At the B3LYP-D4/C-PCM level, the first transition state in the aqueous cleavage of the B-O bond of B(OH)F-OSi(OH)3 (a cluster model of borosilicate glass) by water (helped by NH3) (3 further explicit waters, etchant at 1 mol/L, associative path; at this point: B-O forms) shows a B-O distance (bond to the leaving group) of 1.385 Å, a magnitude of the imaginary frequency of 212 cm-1, a B-O distance (forming bond) of 2.021 Å and an angle between the forming bond and the bond to the leaving group of 99 degrees.